Computed values

InGaZnO4 quenched into the amorphous state at 3 K ps⁻¹, In atom (bonded to 6 O; 2.64 Å from the defect) at interstitial H (charge -1; as a hydroxyl; nearest metals Ga at 2.4 Å, Ga at 2.4 Å, In at 2.6 Å, In at 2.7 Å and In at 2.9 Å); LAK on r²SCAN geometries (remark: such values missed their lab check, which had only other elements; a learned potential made the glass; metals trap two of the electrons, and in HSE06 such forms are almost never as stable as charge +1; the sign means little, as η is near 1); quadrupole coupling C_Q of ¹¹⁵In: -269 MHz